Calculated properties

amorphous SiO2 with 4.1 OH per nm², band of the bend of OH bonded to Si (mixed with the Si-O stretch of OH bonded to Si; the 2nd highest in wavenumber of 3 such; one mode per cell) at the reacting site before the step (O)2Hf(NEtMe)2* + H2O → (O)2Hf(NEtMe)(OH)* + HNEtMe (earlier: Hf(NEtMe)4 binds at O-H and loses NEtMe as HNEtMe, then the grafted group loses NEtMe as HNEtMe to another O-H), 1.5 nm² cell; r2SCAN+rVV10 (remark: such values missed their lab check in r2SCAN+rVV10; one small patch, and a learned potential made the glass); ω_harm 920 cm-1
(0001) face of beta-Si3N4 carrying 6.0 NH2 sites and 6.0 NH sites per nm², loss peak (mostly the antisymmetric N-H stretch of weakly hydrogen-bonded NH2 bonded to Si) in the infrared difference spectrum (after less before, reacting groups only, field normal to the surface, 20 cm-1 line width) of the step Ru(dmbd)(CO)3 → Ru(dmbd)(CO)2* + CO (dmbd = 2,3-dimethylbutadiene), cell area 1.5 nm²; r2SCAN+rVV10 (remark: such values missed their lab check in r2SCAN+rVV10; the product may have lower forms); ω_harm 3600 cm-1
bare (10-10) surface of GaN, band of the symmetric C-H stretch of CH3 bonded to N (2 modes per cell) at the reacting site after the step SiMe3(NMe2) → SiMe3* + NMe2*, cell area 1.0 nm²; rev-vdW-DF2 (remark: the product may have lower forms); intensity-weighted ⟨ν̃_harm⟩ 2841 cm-1
GaP (gallium monophosphide), Si_Ga–Zn_Ga complex, charge 0, Cs symmetry, local vibrational mode: the 3rd highest of 3; HSE06 at r2SCAN's lattice; harmonic wavenumber for a supercell of 64 lattice sites with single-k-point sampling 460 cm-1
Ru(0001), with a quarter layer of O in hcp hollows (2×2), band of the umbrella of CH3 bonded to Si (3 modes per cell) at the reacting site after the step SiMe3(NMe2) → SiMe3* + NMe2*, cell area 1.0 nm²; PBEsol (remark: such values missed their lab check in r2SCAN+rVV10; the product may have lower forms); intensity-weighted ⟨ν̃_harm⟩ 1209 cm-1
Si0.5Ge0.5(100), with OH on each dimer's Si and H on its Ge, on alternate sides of the row, band of the Ge-H stretch of GeH bonded to three Si (one mode per cell) at the reacting site after the step O-H* + SiMe3(NMe2) → O-SiMe3* + HNMe2, 1.2 nm² cell; PBEsol (remark: one random arrangement of the alloy; the product may have lower forms); ω_harm 2026 cm-1
2H-moly disulfide in #194, O_S–Ti_Mo complex, 2H polytype, at the measured lattice, charge -2, Cs symmetry, local vibrational mode: the highest of 3; RPBE; harmonic vibrational wavenumber 529 cm-1
bixbyite diindium trioxide, Hf_In–O_i complex, charge -1, C1 symmetry, local vibrational mode: the 2nd highest of 5; RPBE at r2SCAN's lattice (remark: its lab check passed, but had no case like this); harmonic wavenumber for a supercell of 80 lattice sites with single-k-point sampling 703 cm-1